Simulation summary

formula & space group & system & method & remark & result \\
\hline
Au3Ga2Al & - & (001) film, about 10 Å thick ({001} on the underlying tetragonal axes), with Ag for the outermost Au & PBEsol & - & average nearest-neighbor distance 2.604 angstrom; thickness t measured between outermost atomic centres 8.693 angstrom; nearest-neighbor distance between a substituted site and the rest of the film 2.540 angstrom \\
BaPdGeSi2(100) surface & No. 107 & thickness t = 4.4 Å & HSE12s & doubtful: it includes the strain energy of another functional's geometry & surface energy σ 0.80 J/m² \\
Sn3PbSi2 & No. 119 & - & PBEsol+D3 & - & density of states within about 0.4 eV of the Fermi energy 0.139 states/eV per atom \\
Mg6Ir2Rh & - & slab model of the (0001) surface, roughly 8 angstroms thick, using the ordered phase's crystallographic axes & HISS & - & density of states within about 0.2 eV of the Fermi energy 0.318 states/eV per atom \\